r2SCAN meta-GGA run on AlB2-type ThNi2 finished: electric field gradient V_zz at Th = -5.73 ×10²¹ V/m², asymmetry parameter of the electric field gradient at Th = 0.00, Th quadrupolar coupling constant C_Q (absolute value) = 431 MHz, frequency of the uppermost Th NQR line = 129 MHz, electric field gradient V_zz at Ni = 4.26 ×10²¹ V/m², asymmetry parameter of the electric field gradient at Ni = 0.00
r2SCAN meta-GGA run on CsP4N7 (Pnma, No. 62) finished: electric field gradient V_zz at Cs = -6.88 ×10²¹ V/m², asymmetry parameter of the electric field gradient at Cs = 0.04, Cs quadrupolar coupling constant C_Q (absolute value) = 0.571 MHz, frequency of the uppermost Cs NQR line = 0.122 MHz
r2SCAN meta-GGA run on Y3RhAu2Zn3 (P-62m, No. 189) finished: electric field gradient V_zz at Y = -1.82 ×10²¹ V/m², asymmetry parameter of the electric field gradient at Y = 0.34, electric field gradient V_zz at Rh = -1.59 ×10²¹ V/m², asymmetry parameter of the electric field gradient at Rh = 0.00, electric field gradient V_zz at Zn = 2.95 ×10²¹ V/m², asymmetry parameter of the electric field gradient at Zn = 0.06
r2SCAN meta-GGA run on double perovskite Sr2YBiO6 finished: electric field gradient V_zz at Bi = 3.40 ×10²¹ V/m², asymmetry parameter of the electric field gradient at Bi = 0.81, Bi quadrupolar coupling constant C_Q (absolute value) = 34.7 MHz, frequency of the uppermost Bi NQR line = 5.47 MHz
r2SCAN meta-GGA run on VNi6Ge (P4/mmm, No. 123) finished: electric field gradient V_zz at V = 1.11 ×10²¹ V/m², asymmetry parameter of the electric field gradient at V = 0.00, V quadrupolar coupling constant C_Q (absolute value) = 1.39 MHz, frequency of the uppermost V NQR line = 0.298 MHz, electric field gradient V_zz at Ge = 0.97 ×10²¹ V/m², asymmetry parameter of the electric field gradient at Ge = 0.00
r²SCAN+U run on Tl2PuI2Br4 (C2/m, No. 12) finished: electric field gradient V_zz at Tl = -3.04 ×10²¹ V/m², asymmetry parameter of the electric field gradient at Tl = 0.87, electric field gradient V_zz at I = 17.1 ×10²¹ V/m², asymmetry parameter of the electric field gradient at I = 0.11, I quadrupolar coupling constant C_Q (absolute value) = 285 MHz, frequency of the uppermost I NQR line = 85.4 MHz
r2SCAN meta-GGA run on BaNiCuSi (P6_3mc, No. 186) finished: electric field gradient V_zz at Si = 3.80 ×10²¹ V/m², asymmetry parameter of the electric field gradient at Si = 0.00
r2SCAN meta-GGA run on Cs3Al2F9 (P6_3/mmc, No. 194) finished: electric field gradient V_zz at Al = 0.88 ×10²¹ V/m², asymmetry parameter of the electric field gradient at Al = 0.00, Al quadrupolar coupling constant C_Q (absolute value) = 3.10 MHz, frequency of the uppermost Al NQR line = 0.931 MHz
r2SCAN meta-GGA run on ZrPt2Cu2 (C2/m, No. 12) finished: electric field gradient V_zz at Zr = 8.52 ×10²¹ V/m², asymmetry parameter of the electric field gradient at Zr = 0.06, Zr quadrupolar coupling constant C_Q (absolute value) = 36.2 MHz, frequency of the uppermost Zr NQR line = 10.9 MHz, electric field gradient V_zz at Cu = 0.83 ×10²¹ V/m², asymmetry parameter of the electric field gradient at Cu = 0.79
r²SCAN+U+rVV10 run on KZnMnCl5 (C2/c, No. 15) finished: electric field gradient V_zz at K = 1.98 ×10²¹ V/m², asymmetry parameter of the electric field gradient at K = 0.13, K quadrupolar coupling constant C_Q (absolute value) = 2.88 MHz, frequency of the uppermost K NQR line = 1.45 MHz, electric field gradient V_zz at Zn = -1.28 ×10²¹ V/m², asymmetry parameter of the electric field gradient at Zn = 0.83
r2SCAN meta-GGA run on TaNbInC (P-3m1) finished: electric field gradient V_zz at Ta = 10.2 ×10²¹ V/m², asymmetry parameter of the electric field gradient at Ta = 0.00, Ta quadrupolar coupling constant C_Q (absolute value) = 783 MHz, frequency of the uppermost Ta NQR line = 168 MHz, electric field gradient V_zz at Nb = 4.31 ×10²¹ V/m², asymmetry parameter of the electric field gradient at Nb = 0.00
r2SCAN meta-GGA run on Ce4ZrO10 (R-3m, No. 166) finished: electric field gradient V_zz at Zr = -6.50 ×10²¹ V/m², asymmetry parameter of the electric field gradient at Zr = 0.00, Zr quadrupolar coupling constant C_Q (absolute value) = 27.6 MHz, frequency of the uppermost Zr NQR line = 8.29 MHz